{"compound": "homogeneous gas-phase addition reaction Nb((CH3)3CN)(N(CH3)2)3 + HI → Nb((CH3)3CNH)(N(CH3)2)3I", "method": "ωB97X-D3(BJ)", "reaction entropy at 298 K and 1 bar [J/(mol K)]": -150.3, "zero-point contribution to the reaction enthalpy [kJ/mol]": 21.5}
{"compound": "the gas-phase reaction Ru(dmpd)2 + C6H5OH → Ru(OC6H5)(dmpd) + Hdmpd", "system": "second reactant: a molecular model of a phenolic hydroxyl; surface modeled: an oxidised carbon mask, or a resist; Hdmpd: 2,4-dimethyl-1,3-pentadiene, dmpd: 2,4-dimethylpentadienyl", "method": "ωB97X-D3(BJ)", "reaction entropy at 298 K and 1 bar [J/(mol K)]": 66.2, "zero-point contribution to the reaction enthalpy [kJ/mol]": -7.5}
{"compound": "the gas-phase silylation Ni(Me-amd)2 + SiH4 → Ni(Me-amd)(SiH3) + HMe-amd", "system": "HMe-amd: N,N'-dimethylacetamidine, Me-amd: N,N'-dimethylacetamidinate", "method": "ωB97X-D3(BJ)", "reaction entropy at 298 K and 1 bar [J/(mol K)]": 78.4, "zero-point contribution to the reaction enthalpy [kJ/mol]": 7.5}
{"compound": "gas-phase formation of WH2(O)F2 and HF from WH(O)F3 and H2 by protonolysis", "method": "ωB97X-D3(BJ)", "reaction entropy at 298 K and 1 bar [J/(mol K)]": 27.1, "zero-point contribution to the reaction enthalpy [kJ/mol]": 12.1}
{"compound": "gas-phase abstraction Ti(N(CH3)2)2Cl2 + O → Ti(CH3NCH2)(N(CH3)2)Cl2 + OH", "method": "ωB97X-D3(BJ)", "reaction entropy at 298 K and 1 bar [J/(mol K)]": 31.4, "zero-point contribution to the reaction enthalpy [kJ/mol]": -9.1}
{"compound": "the gas-phase protolysis Mo((CH3)3CN)2(N(CH3)2)2 + H2O2 → Mo((CH3)3CN)2(N(CH3)2)(OOH) + HN(CH3)2", "method": "ωB97X-D3(BJ)", "reaction entropy at 298 K and 1 bar [J/(mol K)]": -4.0, "zero-point contribution to the reaction enthalpy [kJ/mol]": 5.4}
{"compound": "gas-phase formation of Sc(OH)2Br and HBr from Sc(OH)Br2 and H2O by protonolysis", "method": "ωB97X-D3(BJ)", "reaction entropy at 298 K and 1 bar [J/(mol K)]": 2.9, "zero-point contribution to the reaction enthalpy [kJ/mol]": -9.4}
{"compound": "the gas-phase reaction MgCp(NMe2) → MgCp + NMe2", "method": "PBE0-D3(BJ)", "remark": "not checked against measurements", "reaction entropy at 298 K and 1 bar [J/(mol K)]": 155}